Computed values

[r2SCAN+rVV10] Ba4Bi2O in I4mm: ΔHf = -1.73 eV atom⁻¹
[r2SCAN] orthorhombic NdRu2O5 in Pbam: ΔHf = -1.85 eV atom⁻¹
[B3LYP] monoclinic Ir2WO6 in P2/c: ΔHf = -1.43 eV atom⁻¹
[r2SCAN] orthorhombic Sr2AlIrS5 in Pca2_1: ΔHf = -1.52 eV atom⁻¹
[r2SCAN] orthorhombic LuMoGe in Pnma: ΔHf = -0.56 eV atom⁻¹
[r2SCAN+rVV10] monoclinic CuHg3AlO5 in P2_1: ΔHf = -1.19 eV atom⁻¹
[r2SCAN+rVV10] triclinic BiGaO2 in P-1: ΔHf = -1.55 eV atom⁻¹
[r2SCAN+rVV10] Ti3NbAs5 in C2/m: ΔHf = -0.87 eV atom⁻¹
[r2SCAN] Cu2Al2O5 in C2/c: ΔHf = -2.06 eV atom⁻¹
[r2SCAN+rVV10] monoclinic CoGeNS2 in C2/m: ΔHf = -0.21 eV atom⁻¹
[r2SCAN+rVV10] trigonal Mn4Fe3Sb3 in P-3m1: ΔHf = -0.04 eV atom⁻¹
[r2SCAN] triclinic BaHg2(AsO4)2 in P-1: ΔHf = -1.46 eV atom⁻¹
[r2SCAN] tetragonal Mn2CoAl in P4_2/mnm: ΔHf = -0.28 eV atom⁻¹
[r2SCAN] tetragonal V9Mn12InGa2 in I4/mmm: ΔHf = -0.23 eV atom⁻¹
[r2SCAN] hexagonal Be3AlN3 in P6_3/mmc: ΔHf = -1.26 eV atom⁻¹
[r2SCAN] orthorhombic ScNi4Si3 in Cmcm: ΔHf = -0.69 eV atom⁻¹
[r2SCAN+U] monoclinic Ni2CoMoO6 in Cc: ΔHf = -1.50 eV atom⁻¹
[r2SCAN] monoclinic GdSc3O6 in Pc: ΔHf = -3.78 eV atom⁻¹
[r2SCAN] MnNiAs in P4/nmm: ΔHf = -0.41 eV atom⁻¹
[r2SCAN+rVV10] orthorhombic Sc2Te2S in Fdd2: ΔHf = -1.65 eV atom⁻¹
[r2SCAN] orthorhombic SrTh2H6 in Immm: ΔHf = -0.60 eV atom⁻¹
[r2SCAN] orthorhombic Mn2Ni in Immm: ΔHf = -0.20 eV atom⁻¹
[r2SCAN] InNbO3 in P21/c: ΔHf = -2.33 eV atom⁻¹
[r2SCAN+rVV10] As2Te2Se in R-3m: ΔHf = -0.05 eV atom⁻¹